Calculated properties

BeGaAlSe4 in I-4, -0.8% biaxial strain in the (001) plane by HSE => min. optical phonon freq. at Γ (imag. as negative) 96.10 cm-1